Computed values

compound & space group & functional & result & observed \\
\hline
C10H7F2MnO2 & P-1 & r2SCAN+rVV10 & convex hull distance ΔE_hull 432 meV atom⁻¹; atomisation energy per atom 5.05 eV per atom; mass per unit volume 1.87 g/cm^3 & - \\
MnNiRb2Se4 & Fddd & r2SCAN+rVV10 & average Rb Bader charge 0.81 e; average Ni Bader charge 0.49 e; average Mn Bader charge 1.03 e; average Se Bader charge -0.79 e & - \\
V2WRu & P4/mmm & r²SCAN & mean ε2 over 800–2500 nm (interband only, no Drude term) 75 & - \\
ClF6K3Re & P4/mbm & r²SCAN & density of states effective mass for electrons 16 m_0; Nc at 300 K 1.6e+21 cm^-3; energy distance to the next-lowest conduction band with the same spin orientation 0.00 eV; ΔE from CBM to opposite-spin CBM 1.45 eV; effective mass (holes) 48 m_0; mh* (DOS) 27 m_0 & - \\
Cl7Na3Pa & Cm & r2SCAN+rVV10 & volume 25.8 A^3/atom & - \\
Ir5MnTi6 & Cmmm & r²SCAN & ρλ along the worst axis 17.3 ×10⁻¹⁶ Ω m² & - \\
InO6Sr2W & P21/c & r2SCAN+U & C44 67.2 GPa; C55 74.0 GPa; C66 77.9 GPa; C15 -2.4 GPa; C25 2.6 GPa; C35 4.5 GPa & - \\
Ba4RhSbO8 & Cmmm & r²SCAN & Sb 5p electron count per atom (filled states) 1.0; DOS-weighted average of E − E_VBM over occupied Sb 5p states -6.09 eV; O 2p electron count per atom (filled states) 5.2; DOS-weighted average of E − E_VBM over occupied O 2p states -3.12 eV & - \\
phosphorus & P2/m & r2SCAN+rVV10 shifted to the HSE06 gap & static index of refraction (electronic only) 3.50; clamped-ion dielectric permittivity ε(∞) 12.3; 589 nm refractive index 3.53; optical anisotropy Δn in the long-wavelength limit 0.854; optical birefringence at 589 nm 0.550; direct-transition absorption onset at α = 1 × 10⁴ cm⁻¹ 0.78 eV & P (black phosphorus, Cmce): size of the birefringence 0.245 (at 520 nm); P (yellow, I-43m): refractive index 2.1168 \\
AlGe3Sr2 & Pnma & r²SCAN & C44 35.4 GPa; C55 37.0 GPa; C66 34.9 GPa & - \\
Cs2F2H4Si & C2/m & r²SCAN & density of states effective mass for electrons 1.1 m_0; Nc at 300 K 3.1e+19 cm^-3; energy separation between the two lowest conduction bands 0.60 eV; effective mass (holes) 1.9 m_0; mh* (DOS) 2.4 m_0; effective DOS Nv (T = 300 K) 9.6e+19 cm^-3 & - \\
antimony selenide & Fdd2 & r2SCAN+rVV10 & density of states effective mass for electrons 0.49 m_0; Nc at 300 K 8.5e+18 cm^-3; energy separation between the two lowest conduction bands 0.19 eV; effective mass (holes) 0.15 m_0; mh* (DOS) 0.40 m_0; effective DOS Nv (T = 300 K) 6.2e+18 cm^-3 & - \\
Br6MgNpRb & P-31c & r2SCAN+rVV10 & hole effective mass mh* in the (001) plane 20 m_0 & - \\
Rb2La2PaS6 & C2/m & r2SCAN+rVV10 & E_VBM − E_VBM(opposite spin) 2.29 eV; E_CBM(opposite spin) − E_CBM 0.08 eV & - \\
CaLa3Ni14 & R3m & r²SCAN & NN Ni–Ni separation 2.43 Å; NN Ca–Ni separation 2.87 Å; NN La–Ni separation 2.87 Å & - \\
CdTa(BF4)F6 & P21/c & r2SCAN+SOC & hole-band spin splitting 0.00 meV; valence-band spin-splitting constant 0.00 eV Å; conduction band spin-splitting energy 0.00 meV; k-linear conduction-band spin-splitting coefficient 0.00 eV Å & - \\